DFT results

r²SCAN+rVV10 gives layered perovskite Sr$_2$MoO$_4$ a formation energy of -2.81 eV/atom.
r2SCAN meta-GGA gives Zr3BN5 (P21/c) a formation energy of -1.66 eV/atom.
r2SCAN meta-GGA predicts that NaPb$_3$PmO$_5$ (P2$_1$/m, No. 11) has a formation energy of -1.86 eV/atom.
r²SCAN+U gives BaLaMnF$_7$ (P$\bar{1}$, No. 2) a formation energy of -3.91 eV/atom.
r²SCAN+rVV10 predicts that Mn2PdBi2 (F-43m) has a formation energy of -0.13 eV/atom.
r²SCAN+rVV10 gives In$_2$GeSe$_2$ (P2$_1$/m, No. 11) a formation energy of -0.47 eV/atom.
r²SCAN+U+rVV10 predicts that VSbO4Se (P4/nmm) has a formation energy of -1.46 eV/atom.
r²SCAN+U+rVV10 gives Bi$_2$Ni$_2$O$_5$ (P$\bar{1}$, No. 2) a formation energy of -1.28 eV/atom.
r2SCAN meta-GGA gives BaSr$_6$Ga$_4$HfTa$_4$O$_{24}$ (R3, No. 146) a formation energy of -3.03 eV/atom.
r2SCAN meta-GGA predicts that Ni3Si (Pm-3m) has a formation energy of -0.44 eV/atom. When it is measured, the formation enthalpy is -149 kJ/mol (298 K).
r2SCAN meta-GGA gives SrGe$_2$O$_4$ (P2$_1$/c, No. 14) a formation energy of -2.15 eV/atom.
r²SCAN+rVV10 predicts that LaMg$_2$MnGaP$_4$ (P3m1, No. 156) has a formation energy of -0.87 eV/atom.
r2SCAN meta-GGA gives W$_2$CuSn (Pm, No. 6) a formation energy of 0.09 eV/atom.
r²SCAN+U gives CaCu$_3$GeTc$_3$O$_{12}$ (R$\bar{3}$, No. 148) a formation energy of -1.69 eV/atom.
r2SCAN meta-GGA predicts that In$_3$B$_4$ (Pmmm, No. 47) has a formation energy of 0.36 eV/atom.
r2SCAN meta-GGA gives BaGa$_3$SbO$_5$ (Pm, No. 6) a formation energy of -1.98 eV/atom.
r²SCAN+rVV10 predicts that LaMg$_3$InAs$_4$ (P3m1, No. 156) has a formation energy of -0.89 eV/atom.
r2SCAN meta-GGA gives Mg2Ga2O5 (C2/m) a formation energy of -2.48 eV/atom.
r2SCAN meta-GGA predicts that LiP (P2$_1$/c, No. 14) has a formation energy of -0.61 eV/atom.
r2SCAN meta-GGA predicts that BaCa2O3 (P3) has a formation energy of -3.00 eV/atom.
r²SCAN+rVV10 predicts that SiTeS$_4$ (P2$_1$/c, No. 14) has a formation energy of -0.33 eV/atom.
r²SCAN+rVV10 predicts that Ta$_2$O$_4$(CO$_3$) (C2/c, No. 15) has a formation energy of -2.52 eV/atom.
r2SCAN meta-GGA predicts that HfNi3B2 (P6/mmm) has a formation energy of -0.47 eV/atom.
r²SCAN+rVV10 predicts that CoGeMoSe$_6$ (P1, No. 1) has a formation energy of -0.43 eV/atom.